Computed values

When Mg3SeTe2 (P3m1) is calculated with GGA-PBE, the lowest optical phonon at the zone centre (negative if imaginary) is 35.12 cm⁻¹, the mean electronic relative permittivity is 5.306 and the long-wavelength refractive index (mean over directions) is 2.303.
When ordered Ge₀.₅Si₀.₅N (R3m, No. 160) is calculated with PET-MAD-S 1.6+D3(BJ) (machine-learned potential), the lowest optical phonon at the zone centre (negative if imaginary) is 149.5 cm⁻¹.
We ran PET-OMat-S (machine-learned potential) on marcasite-type RuSb₂ (Pnnm, No. 58) (biaxially strained by +0.75% in the (100) plane) and found that its lowest optical phonon at the zone centre (negative if imaginary) is 87.60 cm⁻¹.
When Al3As2Sb (P3m1) (+1.5% uniaxial strain along [0001], other dimensions held) is calculated with GGA-PBEsol, the lowest optical phonon at the zone centre (negative if imaginary) is 51.96 cm⁻¹.
We ran PET-OMat-S (machine-learned potential) on BaTaInSi₂ (Cmmm, No. 65) and found that its lowest optical phonon at the zone centre (negative if imaginary) is -38.65 cm⁻¹.
We ran MACE-MPA-0 (machine-learned potential) on ordered Sn₀.₂₅Si₀.₇₅O₂ (R3m, No. 160) and found that its lowest optical phonon at the zone centre (negative if imaginary) is -211.4 cm⁻¹.
We ran AM05 on ordered Ge₀.₃₇₅Si₀.₆₂₅ (Cmm2, No. 35) and found that its lowest optical phonon at the zone centre (negative if imaginary) is 86.72 cm⁻¹.
We ran r²SCAN on AuSb₂ (Pa3̄, No. 205) and found that its lowest optical phonon at the zone centre (negative if imaginary) is 45.85 cm⁻¹.
We ran GGA-PBEsol on 1T-RhTe2 (P-3m1) (-2.4% biaxial strain in the (0001) plane) and found that its lowest optical phonon at the zone centre (negative if imaginary) is 123.5 cm⁻¹.
We ran PBE+D4 on ordered Na₀.₅Li₀.₅C (Imm2, No. 44) (biaxially strained by +3% in the (010) plane) (remark: doubtful) and found that its lowest optical phonon at the zone centre (negative if imaginary) is 184.6 cm⁻¹.
When Ga2NP (P3m1) is calculated with GGA-PBE, the lowest optical phonon at the zone centre (negative if imaginary) is 91.28 cm⁻¹.
We ran PET-OMat-S (machine-learned potential) on TiW₂NbO₈ (Pmmm, No. 47) (remark: doubtful: it relaxed to a cell whose proportions differ from the given one's by over 8%) and found that its lowest optical phonon at the zone centre (negative if imaginary) is -259.7 cm⁻¹.
We ran PBE+D3+SOC on trigonal Se (P3121) (remark: doubtful: it relaxed to a cell whose proportions differ from the given one's by over 8%) and found that its lowest optical phonon at the zone centre (negative if imaginary) is 118.2 cm⁻¹.
When ordered InP₀.₂₅As₀.₇₅ (R3m, No. 160) is calculated with GFN1-xTB (tight binding), the lowest optical phonon at the zone centre (negative if imaginary) is 10.04 cm⁻¹.
We ran GGA-PBE on ScInO₃ (R32, No. 155) and found that its lowest optical phonon at the zone centre (negative if imaginary) is 147.2 cm⁻¹.
We ran GGA-PBE on a free-standing 2D crystal of GeSc₂Te₄ and found that its lowest optical phonon at the zone centre (negative if imaginary) is 36.95 cm⁻¹.